Calculated properties

InScAlN3 (P21) | HSE06 | calculated smallest valence-to-conduction band gap at the same k-point 3.866 eV
cubic perovskite BiAlO3 (Pm-3m), at 4 GPa | HSE06@PBE | calculated smallest valence-to-conduction band gap at the same k-point 3.054 eV
ScAlN2 (P-3m1), +1.8% shear strain between [1-100] and [0001] | revTPSS | calculated smallest valence-to-conduction band gap at the same k-point 1.330 eV
orthorhombic Ga2Al2SbAs3 (No. 42), 3 GPa | PBEsol | calculated smallest valence-to-conduction band gap at the same k-point 0.788 eV
tetragonal ordered Sc0.75Al0.25N (No. 123), +2.4% [110] uniaxial strain, lateral dimensions fixed | HSEsol | calculated smallest valence-to-conduction band gap at the same k-point 1.047 eV
CSi9 (Imm2) | GFN1-xTB (tight binding) (remark: doubtful: the gap is so narrow that the bands may be crossed or inverted) | calculated smallest valence-to-conduction band gap at the same k-point 0.135 eV
rhombohedral GaScO3 (No. 146), using the GaAlO3 cell parameters | PBEsol | calculated smallest valence-to-conduction band gap at the same k-point 4.952 eV
trigonal tin(IV) selenide (SnSe2) (No. 164), using the SnS2 cell parameters | PBE+D3 | calculated smallest valence-to-conduction band gap at the same k-point 1.136 eV; vs measured: unstrained SnSe2 (CdI2 type, P-3m1): smallest direct gap 1.62 eV (single crystal, 300 K, forbidden direct transitions, optical absorption edge)
AgBiTa4O12 (P-1) | HSE03 | calculated smallest valence-to-conduction band gap at the same k-point 3.714 eV
LaBiAl2O6 (R32) | r2SCANh | calculated smallest valence-to-conduction band gap at the same k-point 3.984 eV
monoclinic GeSi5 (No. 10), 3 GPa | HSE06@PBE | calculated smallest valence-to-conduction band gap at the same k-point 1.183 eV
In2GeSiO7 (Cm), +2% uniaxial strain along [010] | revPBE | calculated smallest valence-to-conduction band gap at the same k-point 2.614 eV
rock-salt silver monofluoride, +2.25% (001) biaxial strain, out-of-plane dimension fixed | LAK | calculated smallest valence-to-conduction band gap at the same k-point 1.558 eV; vs measured: unstrained AgF (Fm-3m): smallest direct gap 4.63 eV (single crystal, direct transition at zone centre)
GaBCO, ultrathin sheet | LDA | calculated smallest valence-to-conduction band gap at the same k-point 1.397 eV
rhombohedral GaLu3O6 (No. 146) | HSE06@PBE | calculated smallest valence-to-conduction band gap at the same k-point 5.632 eV
MgCd2Te3 (P3m1), +2.4% uniaxial strain along [11-20] | WC | calculated smallest valence-to-conduction band gap at the same k-point 0.899 eV